DFT results

Compound	Space group	System	Method	Remark	Result	measured
Cl2Mn	C2/m	(001) plane strained biaxially by -3.6%	DFT-HSE06	-	largest atomic spin magnetic moment 4.475 μB	-
Li12Mn4O11S	Amm2	-	DFT-PBEsol	not the ground state	largest atomic spin magnetic moment 2.892 μB	-
Cu2Na2O6W	C2/m	-	DFT-PBEsol	-	largest atomic spin magnetic moment 0.538 μB	-
As2GdRh2	P4/nmm	-	PBE+U	-	largest atomic spin magnetic moment 6.910 μB	-
CrLi2O4V	C2/m	-	DFT-PBE	-	largest atomic spin magnetic moment 2.592 μB	-
F12MnSb2	-	sheet, uniaxial strain ε_yy = -0.75%, y in-plane and ⊥ shortest lattice vector	DFT-r2SCAN	-	largest atomic spin magnetic moment 4.255 μB; E(ε) − E(0) 0.091 meV/atom; σ_2D (uniaxial, tensile positive) -0.225 N/m	-
ordered VS1.5Se0.5	P3m1	-	DFT-PBE	-	largest atomic spin magnetic moment 0.563 μB	-
FeLi2P2S6	P312	(0001) plane strained biaxially by +1.5%	DFT-PBE	-	largest atomic spin magnetic moment 3.409 μB	-
Cr2S3	R-3	at the lattice parameters of Cr2Se3	DFT-PBEsol	-	largest atomic spin magnetic moment 3.150 μB	unstrained Cr2S3 (β, R-3): ordered moment = 1.82 μB (for Cr, 4.2 K, Cr III site)
MnZrO3	R-3	-0.8% uniaxial strain along [1-100]	DFT-PBE	-	largest atomic spin magnetic moment 4.396 μB	-
Cl2NiO2Sn	-	sheet, +1.5% uniaxial strain along the shortest lattice vector	PBE+U	-	largest atomic spin magnetic moment 1.735 μB	-
Mn2NCl	Pm	-	DFT-PBEsol	doubtful: differences from other cells or methods may come from unequal k-meshes, smearings or other settings	largest atomic spin magnetic moment 2.748 μB	-
Cr4FeMgO8	Imm2	-	DFT-r2SCAN	-	largest atomic spin magnetic moment 3.580 μB	-
double perovskite Ba2NiO6W	-	-	PBE0	-	largest atomic spin magnetic moment 1.755 μB	ordered moment = 2.3 μB (perovskite, for Ni, neutron diffraction)
CsFeZn3F9	P-6c2	-	PBE+U	-	largest atomic spin magnetic moment 3.790 μB	-
CdNi2Br6	-	sheet, +2% uniaxial strain in its plane, at right angles to a shortest lattice vector	DFT (LDA)	-	largest atomic spin magnetic moment 1.313 μB; E(ε) − E(0) 2.030 meV/atom; σ_2D (uniaxial, tensile positive) 0.828 N/m	-